DFT results

Experiment gives AgF (fluorargyrite) a formation enthalpy of -48.9 kcal/mol, or -1.06 eV/atom (298 K). PET-MAD-S 1.6 (machine-learned potential) gives AgF (space group P6<sub>3</sub>/mmc) a formation energy of -1.2 eV/atom.